First-principles data

| Crystal | Symmetry | System | Theory | Atomic volume [Å^3/atom] |
|---|---|---|---|---|
| PbSnHf | C2/m, #12 | (2,2) superlattice | r2SCAN | 23.9 |